{"compound": "β-Si3N4(10-10) with NH2 and NH coverages of 4.5 and 4.5 nm⁻²", "system": "etch step (*N)3SiF + HF(g) → (*N)2SiF2 + *NH (HF breaking the Si-N back bond), A_cell = 1.32 nm²", "method": "r2SCAN+rVV10", "change in the cell's outward dipole (with the products adsorbed, from the surface before the step) [e Å]": -0.01}
{"compound": "the reactant complex of the gas-phase protolysis RhF6 + HCl → RhClF5 + HF", "system": "quartet", "method": "PW6B95-D3(BJ)//ωB97X-D3(BJ)", "remark": "not checked against measurements", "enthalpy at 298 K relative to the separated reactants [kJ/mol]": 8.5}
{"compound": "amorphous Ga-Zn oxide (Ga:Zn = 2:1)", "system": "Ga atom (bonded to 4 O; 2.54 Å from the defect) at interstitial H (charge -1; as a hydroxyl; nearest metals Ga at 2.5 Å, Ga at 2.7 Å, Ga at 3.1 Å, Ga at 3.3 Å and Ga at 3.3 Å)", "method": "r²SCAN", "remark": "not checked against measurements; a learned potential made the glass; metals trap two of the electrons; includes a lasting rearrangement of the glass; without the cell's charged background, about 0.2 eV higher per unit of positive charge; with the core hole its sign may differ", "initial-state Ga 1s binding-energy shift (relative to its element's mean in the defect-free film) [eV]": -0.23, "initial-state Ga 1s binding-energy shift (relative to the same atom without the defect) [eV]": -0.45}
{"compound": "gallium mononitride", "system": "pair made of indium on the gallium site and a vacancy on the nitrogen sublattice, charge 0, spin 1/2, about Cs symmetry, nucleus: Ga with 3 N at 1.93 to 1.97 Å, 3.32 Å from the atom with the most spin, mean of 2 alike", "method": "DD-PBE0 on HSE06 geometries", "quadrupole coupling eQVzz/h of ⁶⁹Ga [MHz]": 34.8, "net spin on the atom (in its Voronoi cell) [electrons]": 0.126}
{"compound": "monoclinic gallium sesquioxide", "system": "pair made of carbon on the oxygen site and calcium on the gallium site, lowest-energy configuration for each charge state", "method": "r²SCAN", "remark": "not checked against measurements", "relaxation volume (charge 0) [Å³]": 13.8}
{"compound": "single quintuple layer of Al2SeTe2 in the α-In2Se3 type with Te-Al-Se-Al-Te atomic sheets from the bottom", "system": "in a form with both metals fourfold, on its own relaxed lattice", "method": "PBEsol", "remark": "not checked against measurements; the gap closes away from the polar form, so it's sensitive to the k-mesh", "energy relative to the polar form [meV per 5-atom cell]": 185.53}
{"compound": "m-hafnium(IV) oxide", "system": "pair made of tin on the hafnium site and hydrogen in an interstitial position, total spin moment of 1 μB in the 0 charge state and 0 μB in the -1 charge state, with a metastable structure in the -1 charge state", "method": "HISS", "remark": "one charge is never the lowest (negative U); such barriers missed their lab check, and real ones can be far lower", "classical capture barrier from the configuration-coordinate curves (electron capture at charge 0) [eV]": 0.08, "Marcus capture barrier (electron capture at charge 0) [eV]": 0.05}
{"compound": "N adatom on Ru(0001) precovered with 9.8 O atoms per nm²", "system": "slab cell with a surface area of 1.02 nm²", "method": "rev-vdW-DF2", "net Bader charge on the adsorbate [e]": -0.74, "work function change on adsorption [eV]": 0.14, "highest harmonic wavenumber of the adsorbate [cm-1]": 583}
{"compound": "amorphous In-Ga-Zn-O (In:Ga:Zn = 1:1:4)", "system": "Ga atom (bonded to 4 O and 1 H; to 5 O without the defect; 1.74 Å from the defect) at an O vacancy holding one H (charge -1; as H on metal; the missing O was bonded to 2 Ga and 2 Zn; nearest metals Zn at 1.3 Å, Ga at 1.9 Å, Ga at 2.4 Å, Zn at 2.5 Å and Zn at 2.9 Å)", "method": "r²SCAN", "remark": "such values missed their lab check; a learned potential made the glass; metals trap two of the electrons, and in HSE06 such forms are almost never as stable as charge +1", "quadrupole coupling C_Q of ⁷¹Ga [MHz]": -8.5, "field-gradient asymmetry η": 0.51}
{"compound": "the aqueous oxidation of the Ga-As bond of GaCl2(H2O)-AsH2 (a cluster model of GaAs) by Br2", "system": "3 further explicit waters, etchant at 1 mol/L, multistep oxidation", "method": "ωB97M-V/C-PCM//B3LYP-D4", "remark": "this method missed its lab check; includes the metal's uptake of water; the metal may hold too few waters", "Gibbs energy of the intermediate relative to the separated reactants (with the bond whole and no new group other than water on the metal after the oxidant has split, 25 °C) [kJ/mol]": -155.8}
{"compound": "HfSiO4", "space_group": "I41/amd", "system": "Cu on Hf's site, charge +1, spin 2, about C1 symmetry, nucleus: Hf with 8 O at 2.07 to 2.28 Å, 3.88 Å from the atom with the most spin", "method": "HSE06", "remark": "a lower, rearranged state exists", "net spin on the atom (in its Voronoi cell) [electrons]": -0.011, "net s spin on the atom (in its PAW sphere) [electrons]": -0.001, "net p spin on the atom (in its PAW sphere) [electrons]": -0.001, "net d spin on the atom (in its PAW sphere) [electrons]": -0.010}
{"compound": "h-BN", "space_group": "P63/mmc", "system": "C on N's site, net spin 1 μB at charge 0 and 0 μB at charge -1", "method": "HSE06 + one-dimensional multiphonon theory", "remark": "from an extrapolated curve; other routes probably dominate; such values missed their lab check badly, and real capture can be far faster", "direct multiphonon capture cross-section at 300 K (hole capture at charge -1) [cm²]": 2.1e-20, "direct multiphonon capture cross-section at 150 K (hole capture at charge -1) [cm²]": 3.9e-20, "direct multiphonon capture cross-section at 450 K (hole capture at charge -1) [cm²]": 1.9e-20, "direct multiphonon capture coefficient at 300 K (hole capture at charge -1) [cm³/s]": 1.6e-13, "activation energy of the capture cross-section near 300 K (hole capture at charge -1) [eV]": -0.02}
{"compound": "gas-phase insertion Si(CH3)3(N(CH3)2) + SiHCl → CH3N(CH3)Si(CH3)2SiHClCH3", "method": "ωB97X-D3(BJ)", "Si-C distance (reacting bond in the first reactant) [Å]": 1.87, "Si-C Mayer bond order (reacting bond in the first reactant)": 1.13, "Hirshfeld charge on the Si in the first reactant [e]": 0.41}
{"compound": "TiB2", "space_group": "P6/mmm", "system": "dissolved Os, rich limits set by the pure elements or spontaneous vacancies, ignoring other compounds", "method": "RPBE on r2SCAN geometries", "remark": "not checked against measurements; may not be converged with the cell's size; this route is in doubt", "equilibrium activation energy of diffusion as an interstitial, from its most stable site (Ti-rich) [eV]": 8.03, "equilibrium activation energy of diffusion as an interstitial, from its most stable site (B-rich) [eV]": 11.14}
{"compound": "amorphous In-Ga-Zn-O (In:Ga:Zn = 2:3:1)", "system": "O atom (bonded to 2 In and 1 Ga at 1.83 to 2.17 Å), melt-quench model no. 5, without defects", "method": "r2SCAN with semicore states", "remark": "such values missed their lab check; a learned potential made the glass", "quadrupole coupling C_Q of ¹⁷O [MHz]": 5.33}
{"compound": "titanium(III) nitride", "space_group": "Fm-3m", "system": "triangular-microfaceted close-packed step (B step) between Ti-terminated (111) terraces, step one layer high on the unreconstructed (553) vicinal surface (terrace width 11.2 Å), edge termination lowest in PBEsol energy at midway μ, least-coordinated atom Ti, 3-fold, N-rich by 0.67 atoms per period relative to bulk and terrace stoichiometry", "method": "PBEsol", "lowering of the step energy by relaxation (per period) [meV]": 394, "number of missing neighbours per period (within 2.53 Å, beyond the terraces')": 0.00, "step period [Å]": 2.98, "step height [Å]": 2.43}